Calculated properties

Compound  Symmetry  Method  Remark  Excess enthalpy over a mechanical mixture of P21/m RbH₂PO₄ and P21/m CsH₂PO₄ [meV per atom]
RbCsH₄P₂O₈  Pm, monoclinic  DFT (PBEsol)  doubtful: it includes the strain energy of another functional's geometry  1.964